Calculated properties

We ran r2SCANh on Cu2 Hg1 S3 Se1 Si1 [Pmn21, #31] and found that its calculated smallest direct gap is 1.32 eV, its calculated electronic band gap Eg with SOC included is 1.32 eV, its volumetric mass density is 5.52 g/cm^3 and its E_compound − E_competing phases is 24 meV/atom. We ran DD-RSH-CAM with spin-orbit coupling on CdHfN2 [P3m1] and found that its calculated DD-RSH-CAM direct–fundamental gap difference Eg,dir − Eg is 0.00 eV. When chalcopyrite InGaP2 [I-42d, #122] (gap: HSE06, wavelength: 589, thickness: 500) is calculated with r2SCAN with independent particles and HSE06's gap, at 589 nm, the refractive index at 589 nm (for photon energies below the direct gap) is 3.325 and the Δn at 589 nm (for hν < direct Eg) is 0.020. When cubic antiperovskite Ca3SbN is calculated with HSE06, the κph(300 K) along a from HSE06 Boltzmann transport calculations is 6.85 W/m-K, the κph,b (300 K, HSE06 BTE) is 6.85 W/m-K, the lattice thermal conductivity along the c axis at 300 K (BTE, HSE06) is 6.85 W/m-K, the phonon mean free path at 50% cumulative lattice thermal conductivity at 300 K (BTE, HSE06) is 13.5 nm, the mean phonon thermal conductivity κph at 300 K for isotopically pure material (Boltzmann transport, HSE06) is 6.96 W/m-K and the four-phonon scattering fraction for heat-carrying phonons at 300 K (BTE, HSE06) is 11.9 %. When Ag2 Cd1 Ge1 Se4 [Pc, #7] is calculated with HSE06, the calculated smallest direct gap is 1.27 eV and the calculated electronic band gap Eg with SOC included is 1.17 eV. We ran r2SCAN+U with independent particles and r2SCAN+U's gap, where absorption reaches 1 per μm on potassium tetrachromate [Pc, #7] and found that its E(α = 1 μm⁻¹) is 2.45 eV. We ran HSE06 on α-Bi2O2(SeO3) [Aem2] and found that its calculated smallest direct gap is 4.23 eV and its calculated electronic band gap Eg with SOC included is 3.72 eV. We ran r2SCAN+U on manganese(II) aluminate spinel and found that its phonon mean free path at 50% cumulative lattice thermal conductivity at 300 K (BTE, r2SCAN+U) is 57.3 nm and its r2SCAN+U BTE 4ph share of heat-carrying phonon scattering at T = 300 K is 2.9 %.